DFT results

According to PBEsol, IrCo2PtSi4 (space group Pm) has a mean distance between the platinum site and the 6 closest atoms of 2.469 angstrom.